Calculated properties

HSE06 on r2SCAN+rVV10 geometries gives La-doped m-ZrO2 (P21/c), 6.25 cat% La, with 1.56% compensating O vacancies (+1% biaxial strain relative to the polar phase's (001) plane, lowest-energy orientation for this phase, one Zr30La2O63 SQS cell) (remark: not checked against measurements) a total energy difference with respect to the Pca2_1 ferroelectric film of -30.1 meV per formula unit.

HSE06 on r2SCAN+rVV10 geometries predicts that polar orthorhombic (Pca21) HfO2 with Y on 6.25% of the cation sites and compensating vacancies on 1.56% of the O sites (clamped to the polar phase's (001) plane at 0% biaxial strain, in its own lowest orientation, one quasi-random Hf30Y2O63 cell) (remark: not checked against measurements) has a total energy difference with respect to the Pca2_1 ferroelectric film of 0.0 meV per formula unit.